Simulation summary

We ran LDA on a substitutional Al impurity at the Si site (Al_Si) (site 4 of 4) in HfSi2C3 (space group P3m1, no. 156) (6.25% Al-doped) (remark: doubtful: the moment doesn't fit the electron count, so bands are partly filled on this k-mesh) and found that its cell spin magnetic moment is 0.683 μ_B and its maximum local spin moment is 0.045 μ_B.
When a substitutional F impurity at the O site (F_O) (5-fold site) in CrYbO3 orthochromite (1 of 24 replaced) is calculated with PBEsol (remark: doubtful; 4f moments left out), the cell spin magnetic moment is 24.49 μ_B and the maximum local spin moment is 2.951 μ_B.
When a substitutional P impurity at the O site (P_O) (2-fold site) in BaO8Cl2 (space group Fddd, no. 70) (1 of 32 replaced) is calculated with r²SCAN-L, the cell spin magnetic moment is 1 μ_B and the maximum local spin moment is 0.387 μ_B.
When a substitutional Ru impurity at the Hf site (Ru_Hf) in 1T-HfSe2 (25% Ru-doped) is calculated with rVV10 (remark: doubtful: the moment doesn't fit the electron count, so bands are partly filled on this k-mesh), the cell spin magnetic moment is 1.5 μ_B and the maximum local spin moment is 0.888 μ_B.
When a substitutional O impurity at the N site (O_N) (site 2 of 4) in SnSi2N4 (space group Cc, no. 9) (1 of 16 replaced) is calculated with LAK, the cell spin magnetic moment is 1 μ_B and the maximum local spin moment is 0.365 μ_B.
We ran PBEsol on a neutral Cd vacancy (V_Cd) (site 5 of 5) in HgCd5SeTe5 (space group P3m1, no. 156) (36 atoms per supercell) (remark: doubtful) and found that its cell spin magnetic moment is 0.450 μ_B and its maximum local spin moment is 0.077 μ_B.
When Ta substituting for Te in Na2SiTeO6 (space group R3) (1 in 4) is calculated with TASK, the cell spin magnetic moment is 0.996 μ_B and the maximum local spin moment is 0.142 μ_B.
When a neutral Ga antisite on the Se site (Ga_Se) (site 2 of 4) in Ga8TeSe4S3 (space group P3m1, no. 156) (48 atoms per supercell) is calculated with PBEsol+D3(BJ) (remark: doubtful: the moment doesn't fit the electron count, so bands are partly filled on this k-mesh), the cell spin magnetic moment is 0.631 μ_B and the maximum local spin moment is 0.078 μ_B.
When a substitutional P impurity at the C site (P_C) in CuCsC2 (space group P4_2/mmc, no. 131) (1 of 16 replaced) is calculated with GAM, the cell spin magnetic moment is 1 μ_B and the maximum local spin moment is 0.236 μ_B.
We ran PBEsol on a substitutional Mo impurity at the In site (Mo_In) in monoclinic NbInO4 (1 of 4 replaced) and found that its cell spin magnetic moment is 3 μ_B and its maximum local spin moment is 1.625 μ_B.
When Fe substituting for Ni (site 3 of 3) in Ba6Ni5O15 (space group R32) (1 in 5) is calculated with r2SCAN, the cell spin magnetic moment is 4 μ_B and the maximum local spin moment is 1.815 μ_B.
We ran PBEsol on a substitutional Ti impurity at the Bi site (Ti_Bi) in BiAgLi2Cl6 (space group R3, no. 146) (1 of 4 replaced) and found that its cell spin magnetic moment is 1 μ_B and its maximum local spin moment is 0.832 μ_B.
When Hf substituting for Mn (next to 4 Co and 4 Mn) in Mn2CoAl (space group F-43m) (1 in 16) is calculated with GAM, the cell spin magnetic moment is 61 μ_B and the maximum local spin moment is 3.649 μ_B.
When a substitutional As impurity at the O site (As_O) (site 4 of 4) in BaH2I2O7 (space group C2/c, no. 15) (1 of 14 replaced) is calculated with LDA, the cell spin magnetic moment is 1 μ_B and the maximum local spin moment is 0.275 μ_B.
We ran PBEsol on a neutral Cu vacancy (V_Cu) in InCuSrSe3 (space group P2_1/m, no. 11) (24 atoms per supercell) (remark: doubtful) and found that its cell spin magnetic moment is 0.255 μ_B and its maximum local spin moment is 0.034 μ_B.
When Mn substituting for Pd (6-fold site) in Pd16Se7 (space group I-43m) (1 in 32) is calculated with HSE06, the cell spin magnetic moment is 3.727 μ_B and the maximum local spin moment is 4.514 μ_B.
When the neutral O self-interstitial (O_i) in WMnO4 (space group Cmcm, no. 63) (36 atoms per supercell) is calculated with PBEsol (remark: not the ground state), the cell spin magnetic moment is 28 μ_B and the maximum local spin moment is 4.062 μ_B.
We ran r2SCAN on a substitutional Si impurity at the As site (Si_As) in ordered Ba0.5Ca0.5As (space group P-6m2, no. 187) (1 of 16 replaced) (remark: doubtful: the moment doesn't fit the electron count, so bands are partly filled on this k-mesh) and found that its cell spin magnetic moment is 1.11 μ_B and its maximum local spin moment is 0.170 μ_B.
We ran PBEsol on a substitutional Si impurity at the P site (Si_P) in Ca3Sr3As4P2 (space group P-62m, no. 189) (1 of 6 replaced) (remark: doubtful) and found that its cell spin magnetic moment is 0.498 μ_B and its maximum local spin moment is 0.086 μ_B.
We ran PBEsol on a neutral O vacancy (V_O) (site 1 of 3) in TaFeCaO5 (space group C2/c, no. 15) (32 atoms per supercell) (remark: doubtful) and found that its cell spin magnetic moment is 0.107 μ_B and its maximum local spin moment is 3.655 μ_B.
When a neutral Cs vacancy (6-fold site) in Cs2AgCuO4 (space group Amm2) (32-atom cell) is calculated with r²SCAN+rVV10, the cell spin magnetic moment is 1 μ_B and the maximum local spin moment is 0.082 μ_B.
When a substitutional Si impurity at the O site (Si_O) (site 1 of 2) in hexagonal WO3 (space group P6/mmm, no. 191) (11.1% Si-doped) is calculated with PBEsol (remark: doubtful: the moment doesn't fit the electron count, so bands are partly filled on this k-mesh), the cell spin magnetic moment is 0.636 μ_B and the maximum local spin moment is 0.187 μ_B.
When Fe substituting for Cu in CuCNS (space group P63mc) (1 in 8) is calculated with PBEsol+SOC, the cell spin magnetic moment is 2.999 μ_B, the maximum local spin moment is 2.477 μ_B and the magnitude of the largest atomic orbital magnetic moment is 0.094 μ_B.
When a substitutional Co impurity at the Sn site (Co_Sn) in 1T-SnSe2 (1 of 9 replaced) is calculated with PBEsol (remark: doubtful), the cell spin magnetic moment is 0.000 μ_B and the maximum local spin moment is 0.000 μ_B.
We ran r2SCAN on Sr substituting for Lu in zircon-type LuVO4 (space group I41/amd) (1 in 6) and found that its cell spin magnetic moment is 1 μ_B and its maximum local spin moment is 0.084 μ_B.
We ran HLE17 on Br substituting for Te (6-fold site) in Te4O9 (space group R-3) (1 in 8) and found that its cell spin magnetic moment is 1 μ_B and its maximum local spin moment is 0.192 μ_B.
We ran HSE06 on a substitutional Zn impurity at the In site (Zn_In) (next to 4 As) in In5As3S3 (space group Pm, no. 6) (1 of 15 replaced) (remark: doubtful) and found that its cell spin magnetic moment is 0.500 μ_B and its maximum local spin moment is 0.086 μ_B.
When the neutral Br self-interstitial (Br_i) in ZrSe2Br2 (space group P-1, no. 2) (30 atoms per supercell) is calculated with rVV10, the cell spin magnetic moment is 0.998 μ_B and the maximum local spin moment is 0.232 μ_B.
When a substitutional Ta impurity at the W site (Ta_W) in WMg3N4 (space group Pmn2_1, no. 31) (1 of 4 replaced) is calculated with DD-r²SCANH, the cell spin magnetic moment is 1 μ_B.
We ran r²SCAN-L on a neutral N vacancy (6-fold site) in Ca3MnN3 (space group Cmcm) (56-atom cell) (remark: doubtful) and found that its cell spin magnetic moment is 1 μ_B.
When Sn substituting for Al in MoPd6Al (space group P4/mmm) (1 in 4) is calculated with r2SCAN (remark: doubtful), the cell spin magnetic moment is 4.975 μ_B.
We ran r2SCAN on a substitutional Mn impurity at the Zn site (Mn_Zn) in kesterite ZnCu2GeS4 (space group I-4, no. 82) (1 of 5 replaced) and found that its cell spin magnetic moment is 5 μ_B and its maximum local spin moment is 4.248 μ_B.